orthorhombic ScPtSi (Pnma) / r2SCAN / resistivity times mean free path along worst axis: 32.7 ×10⁻¹⁶ Ω m²
trigonal VMo3Ga2C2 (P3m1) / r2SCAN / resistivity times mean free path along worst axis: 39.1 ×10⁻¹⁶ Ω m² / spin polarisation of current: 6 %
monoclinic Na2ZrSnSe4 (P2/m) / r²SCAN+rVV10 / resistivity times mean free path along worst axis: 854 ×10⁻¹⁶ Ω m²
orthorhombic Hf3Co6P5 (Pmmn) / r2SCAN / resistivity times mean free path along worst axis: 41.2 ×10⁻¹⁶ Ω m² / spin polarisation of current: -4 %
trigonal La3NiAl2O9 (P-3m1) / r²SCAN+U / resistivity times mean free path along worst axis: 573 ×10⁻¹⁶ Ω m² / spin polarisation of current: 100 %
monoclinic TiPd2Au2 (C2/m) / r2SCAN / resistivity times mean free path along worst axis: 16.5 ×10⁻¹⁶ Ω m²
trigonal Fe7Ni2 (P-3m1) / r2SCAN / resistivity times mean free path along worst axis: 10.8 ×10⁻¹⁶ Ω m² / spin polarisation of current: 80 %
orthorhombic BaRh (Cmcm) / r2SCAN / resistivity times mean free path along worst axis: 43.2 ×10⁻¹⁶ Ω m²
hexagonal ZnIn (P63/mmc) / r2SCAN / resistivity times mean free path along worst axis: 11.3 ×10⁻¹⁶ Ω m²
tetragonal FePdSi (P4/nmm) / r2SCAN / resistivity times mean free path along worst axis: 46.5 ×10⁻¹⁶ Ω m² / spin polarisation of current: 40 %
tetragonal Sc2HfGaC (P4/mmm) / r2SCAN / resistivity times mean free path along worst axis: 22.8 ×10⁻¹⁶ Ω m²
Ni2PtAl3 (P-3m1) / r2SCAN / resistivity times mean free path along worst axis: 9.12 ×10⁻¹⁶ Ω m²
tetragonal La5InTe4 (I4/m) / r²SCAN+rVV10 / resistivity times mean free path along worst axis: 33.9 ×10⁻¹⁶ Ω m²
tetragonal Ba4Au3Bi (I4/mmm) / r2SCAN / resistivity times mean free path along worst axis: 36.6 ×10⁻¹⁶ Ω m²
hexagonal Sr2NiPdP2 (P-6m2) / r2SCAN / resistivity times mean free path along worst axis: 434 ×10⁻¹⁶ Ω m² / spin polarisation of current: -3 %
hexagonal EuAuSb (P63/mmc) / r²SCAN+rVV10 / resistivity times mean free path along worst axis: 325 ×10⁻¹⁶ Ω m² / spin polarisation of current: 45 %